First-principles data

a free-standing (101) film of 8 cation layers cut from polar orthorhombic (Pca21) HfO2, polar axis c, with 1 H2O taken up on each face and 1 × (H⁺ taken off on the positive face and H⁺ added on the negative face) per 36 Å² cell / one-shot HSE06 on r2SCAN+rVV10 orbitals and geometries (remark: not checked against measurements; sensitive to the arrangement of H; the k-mesh can miss a band edge) / χ (bulk CBM, P⁺ surface): 0.97 eV / electron affinity from the bulk CBM at the negative polar surface: 1.23 eV
protolytic cleavage of a ligand from MoF6 by HN(CH3)2 yielding Mo(N(CH3)2)F5 and HF in the gas phase / transition-state theory with Eckart tunneling on PW6B95-D3(BJ)//ωB97X-D3(BJ) (remark: the same calculation in ωB97M-V missed its lab check on rates) / log10 k at 100 °C (high-pressure limit, k in cm³ molecule⁻¹ s⁻¹): -21.5 / log10 k at 200 °C (high-pressure limit, k in cm³ molecule⁻¹ s⁻¹): -20.1 / log10 k at 300 °C (high-pressure limit, k in cm³ molecule⁻¹ s⁻¹): -19.0 / log10 k at 400 °C (high-pressure limit, k in cm³ molecule⁻¹ s⁻¹): -18.3
zirconium trialuminide (ZrAl3) in #139, (1 1 2)-oriented surface, outer planes as cut: AlZr/Al2/AlZr/Al2 at depths of 0.0/0.7/1.4/2.1 Å, axes: 4.0 × 4.0 × 17.3 Å / rev-vdW-DF2 (remark: not checked against measurements) / surface formation energy (at mid-range chemical potentials): 1.96 J/m² / surface formation energy (Al-poor limit): 1.91 J/m² / surface formation energy (Al-rich limit): 2.02 J/m²
a-HfO2/a-InGaZnO4 stack, interstitial H (charge +1; 1.7 Å into the amorphous HfO2 from the interface; nearest its centre are H at 0.0 Å, O at 1.0 Å and O at 1.7 Å) in a stack / PBEsol on HSE06 geometries (remark: atoms' shifts narrowly missed their lab check; one small model of the interface) / defect-induced initial-state Hf 4f core-level shift for one atom 3.0 Å from the defect center: 0.34 eV / defect-induced ΔEB(O 1s) (initial state, one atom 3.0 Å from the defect center, lower of 2 distinct values there): -0.06 eV / initial-state O 1s core-level shift (CLS) in binding energy due to the defect for a single atom at 3.0 Å from its centre (higher in value of 2 inequivalent sites there): 0.10 eV / defect-induced initial-state Hf 4f core-level shift for one atom 3.3 Å from the defect center: -0.02 eV / defect-induced initial-state In 3d core-level shift for one atom 3.3 Å from the defect center: 0.18 eV / defect-induced initial-state O 1s core-level shift for one atom 3.3 Å from the defect center: 0.13 eV
Si-terminated C54-TiSi2(111) with subsurface interstitial F, axes a < b < c, the most weakly bound atom of an adsorbed layer of 10.3 F atoms/nm² (7 per cell), with the others left on the surface, most stable site up to 2.15 Å deep / r2SCAN+rVV10 on rescaled rev-vdW-DF2 geometries (remark: the same calculation in rev-vdW-DF2 missed its lab check on pure metals; the clean surface is partly reconstructed; the layer reconstructs the surface, and other reconstructions may be lower) / ΔE relative to on-surface F: 4.14 eV
an interstitial O2 molecule in amorphous In-Ga-Zn oxide (In:Ga:Zn = 2:1:2), at a site beside a void where it rests at charge 0 as a triplet O2 molecule, with O bonded to no metal, and O bonded to Zn at 2.44 Å / r2SCAN (remark: a learned potential made the glass; not checked against measurements, and a related check on crystals missed; one site in one model; includes a lasting rearrangement of the glass) / (−/0) level's depth below the conduction band minimum: 0.42 eV
anatase TiO2 in I41/amd, interstitial C / DD-RSH-CAM (remark: a lower state may be missing; not converged with the cell's size; this method missed its lab check on levels) / emission bandwidth at 300 K for hole capture by a center of charge +3: 0.76 eV
intermediate minimum on the potential energy surface for the gas-phase ligand exchange ScBr3 + Al(CH3)3 → Sc(CH3)Br2 + Al(CH3)2Br, singlet state, old and new bonds both present / ωB97X-D3(BJ) / ΔS(298 K, 1 bar) relative to separated reactants: -174.7 J/(mol K) / overall charge on the first reactant's atoms by Hirshfeld (stockholder) partitioning: -0.05 e
2×1-reconstructed Si0.5Ge0.5(100) surface, one H per dimer atom, etch step (*Ge)(*GeH)(*Si)SiH + F2(g) → (*Ge)(*Si)SiHF + *GeHF (F2 breaking the Si-Ge dimer bond), Si site, starting bonds (Å): H 1.49, Si 2.36, Ge 2.40, Ge 2.45, cell 1.22 nm² / rev-vdW-DF2//r2SCAN+rVV10 (remark: not checked against measurements; one random arrangement of the alloy) / reaction energy relative to the separated reactants: -6.79 eV / energy of reaction at the most stable site found, referenced to the separated reactants: -6.88 eV
the intermediate in the aqueous cleavage of the Ga-As bond of Ga(OH)2(H2O)-AsH2 (a cluster model of GaAs) by OH⁻, 2 further explicit waters, etchant at 1 mol/L, hydrolysis; at this point: with the bond broken and no new group other than water on the metal / B3LYP-D4/C-PCM / d(Ga–As) for the bond to the leaving group: 3.978 Å
a shorted capacitor of wurtzite AlN (0001) between IrAl(110) electrodes, 8 cation planes thick, CsCl-type IrAl strained to fit the film, abrupt single-domain model / r2SCAN+rVV10 (remark: not checked against measurements) / minimum in-plane principal strain applied to the electrode to match the film (positive for tension): 3.7 % / principal strain ε_max of the electrode constrained to the film lattice (negative if compressive): 5.8 %
gaseous HfClBr2, name: dibromochlorohafnium / ωB97X-D3(BJ) / Hf–Cl interatomic distance: 2.322 Å / distance between the central Hf atom and a coordinating Br atom: 2.469 Å / ∠Br–Hf–Br: 121 degrees / angle subtended at Hf by Br and Cl: 120 degrees
dissociative electron attachment to gas-phase Mo(CO)(PH3) producing Mo(CO)⁻ and PH3 / CCSD(T)//ωB97X-D3(BJ) (remark: not checked against measurements; some of this molecule's thresholds have a large triples correction; a ground state's spin is unsure; the neutral has a lower form) / thermochemical onset at 0 K: 0.14 eV
HCl/α-Al2O3(0001) adsorption system (15.3 molecules nm⁻², initially clean surface), removal of one surface atom as H2O(g), lateral cell area of 1.37 nm² / RPBE//r2SCAN+rVV10 (remark: not checked against measurements; a rebuilt layer, which a real surface needn't reach; an upper bound) / E_removal (easiest site found, any ligands from the surface): 0.91 eV
reaction MoO2(acac)2* → MoO(acac)2* + O* on Mo(110) precovered with 9.1 H per nm², 1.75 nm² cell, acac: acetylacetonate / RPBE//rev-vdW-DF2 (remark: the barrier may be too high, as the path starts above the reactants' lowest state; only an estimate, as no saddle converged; it binds differently on the clean surface) / change in apparent activation energy relative to the clean surface, both measured from the gas phase: 0.87 eV
gas-phase ion-pair formation e⁻ + C6H5Cl → C6H4Cl⁺ (SMILES Clc1[c]cccc1) + H⁻ + e⁻, parent molecule: chlorobenzene / CCSD(T)//ωB97X-D3(BJ) (remark: not checked against measurements) / thermochemical onset at 0 K: 12.84 eV